DFT results

Formula; Space group; Functional; Result
BiCuNiO4; Imma; r2SCAN+U; "intraband plasma frequency 0.47 eV; RMS Fermi velocity 1.30 ×10⁵ m/s; ρ·λ 384 ×10⁻¹⁶ Ω m²; minimum plasma frequency 0.32 eV; largest intraband plasma frequency 0.56 eV; product of resistivity and electron mean free path along the most favourable axis 313 ×10⁻¹⁶ Ω m²"
Rb2(SH)Br; P21/m; r2SCAN+rVV10; "closest H–S contact distance 1.35 Å; closest Rb–S contact distance 3.37 Å; closest Rb–Br contact distance 3.40 Å"
C3 S1 Se4 Y8; R-3m, #166; r2SCAN meta-GGA; S 3p-band center vs. E_F (occupied states) -5.43 eV
Co4 Fe1 Ni7; P-1, #2; r2SCAN meta-GGA; "single-crystal elastic constant C45 1.0 GPa; single-crystal elastic constant C46 43.2 GPa; single-crystal elastic constant C56 -2.6 GPa"
Br1 I1 Na1 Tl1; R3m, #160; r2SCAN shifted to the HSE06 gap with spin–orbit coupling; "static refractive index n(0) 2.11; electronic part of the relative permittivity (ε_el) 4.45; index of refraction at 589 nm 2.23; long-wavelength Δn 0.119; optical anisotropy Δn (589 nm) 0.148; constringence 12"
NiSb2F8·6H2O; P2_1/c, #14; r2SCAN+U+rVV10 shifted to the HSE06 gap; "static refractive index n(0) 1.56; electronic part of the relative permittivity (ε_el) 2.44; index of refraction at 589 nm 1.58; long-wavelength Δn 0.047; optical anisotropy Δn (589 nm) 0.051; constringence 52"
Na2SrCaCl6; R3; r2SCAN+rVV10; "distance to the convex hull 35 meV per atom; cohesive energy 3.98 eV atom⁻¹; volumetric mass density 2.39 g cm⁻³"
K3 O6 Pa1 Sr2; C2/m, #12; HSE06 hybrid DFT; "theoretical direct gap E_g^dir 5.42 eV; theoretical E_g (with SOC) 5.11 eV; theoretical direct band gap with SOC 5.19 eV"
Mo1 Nb3 Ti1; Cm, #8; r2SCAN meta-GGA; "abs(C_Q) for Mo 1.32 MHz; highest Mo NQR frequency 0.369 MHz"
Pt5 Y2 Zn5; Pmmm, #47; r2SCAN meta-GGA; "mean Bader atomic volume of yttrium 15.6 Å^3; mean Bader atomic volume of platinum 21.2 Å^3; mean Bader atomic volume of zinc 13.7 Å^3"
TiNb7; I4/mmm; r2SCAN meta-GGA; "Ti 3d orbital occupancy per atom 2.7; Ti 3d-band center vs. E_F (occupied states) -1.20 eV; Nb 4d orbital occupancy per atom 4.3; Nb 4d-band center vs. E_F (occupied states) -1.64 eV"
Ba1 F1; R-3m, #166; r2SCAN meta-GGA; "intraband plasma frequency 1.73 eV; RMS Fermi velocity 2.33 ×10⁵ m/s; ρ·λ 43.8 ×10⁻¹⁶ Ω m²; minimum plasma frequency 1.64 eV; largest intraband plasma frequency 1.78 eV; product of resistivity and electron mean free path along the most favourable axis 43.8 ×10⁻¹⁶ Ω m²"
Rh8 Ru2 V1; C2/m, #12; r2SCAN meta-GGA; "intraband plasma frequency 4.41 eV; RMS Fermi velocity 3.17 ×10⁵ m/s; ρ·λ 9.02 ×10⁻¹⁶ Ω m²; minimum plasma frequency 4.13 eV; largest intraband plasma frequency 4.74 eV; product of resistivity and electron mean free path along the most favourable axis 7.71 ×10⁻¹⁶ Ω m²"
Br6 Hg1 Sr1 Tl2; R3, #146; r2SCAN+rVV10; "density of states effective mass for electrons 2.1 m₀; effective density of states in the conduction band at room temperature 7.7e+19 per cm³; energy separation between the two lowest conduction bands 1.68 eV; hole effective mass 3.7 m₀; hole DOS mass m_dh 6.4 m₀; effective density of states at the valence band edge at room temperature 4e+20 per cm³"
Cl2 F4 Re1 Tl2; C2/m, #12; r2SCAN+rVV10; magnitude of the Re spin magnetic moment with spin-orbit coupling 1.38 Bohr magnetons
Ga1 Rh3 Sr2; R-3m, #166; r2SCAN meta-GGA; "closest Rh–Ga contact distance 2.63 Å; closest Sr–Rh contact distance 3.03 Å"